Calculations on a (201)-oriented olivine-type Ca₂GeS₄ surface with r2SCAN+rVV10 yield a surface energy of 0.69 J/m².
With DFT (r2SCAN), we obtain for a (101)-oriented löllingite-type ruthenium diarsenide surface a surface energy of 1.39 J/m².